Computed values

Formula & Space group & System & Functional & Remark & Surface energy [J/m2] \\
\hline
ScAgZnAl(110) slab & F$\bar{4}$3m, No. 216 & slab thickness = 9.1 Å & optPBE-vdW & doubtful: it includes the strain energy of another functional's geometry & 1.14 \\
MgHf$_2$C(11$\bar{2}$0) slab & R$\bar{3}$m, No. 166 & slab thickness = 6.5 Å & DFT-r2SCAN & - & 2.17 \\
CaLa$_5$(110) slab & P4/mmm, No. 123 & slab thickness = 7.7 Å & DFT-PBEsol & - & 0.75 \\
Ba$_3$Mg$_2$(101) slab & P4/mmm, No. 123 & slab thickness = 16.8 Å & DFT-r2SCAN & - & 0.48 \\
PtNiZn3 & C2/c & (010) surface, 13.6 Å film & DFT (LDA) & doubtful: it includes the strain energy of another functional's geometry & 1.70 \\
HfCoNiGa(110) slab & F$\bar{4}$3m, No. 216 & slab thickness = 4.2 Å & r2SCAN+rVV10 & doubtful: it includes the strain energy of another functional's geometry & 2.21 \\
BaIr$_2$B$_2$(101) slab & I4/mmm, No. 139 & slab thickness = 7.4 Å & DFT-HSE06 & doubtful: it includes the strain energy of another functional's geometry & 1.47 \\
NiCu$_3$Al$_3$(11$\bar{2}$0) slab & R3m, No. 160 & slab thickness = 4.0 Å & DFT (LDA) & doubtful: it includes the strain energy of another functional's geometry & 1.78 \\
TiW$_4$(101) slab & I4/m, No. 87 & slab thickness = 8.6 Å & MACE-MPA-0 (machine-learned potential) & - & 3.49 \\
SrLaGa$_2$(010) slab & P2$_1$/m, No. 11 & slab thickness = 4.3 Å & HSE12s & doubtful: it includes the strain energy of another functional's geometry & 0.80 \\
HfAgZn(100) slab & I4mm, No. 107 & slab thickness = 7.6 Å & DFT-PBEsol & - & 1.78 \\
Y$_2$PdGe$_2$(100) slab & P4/mbm, No. 127 & slab thickness = 10.1 Å & DFT-PBEsol & - & 1.39 \\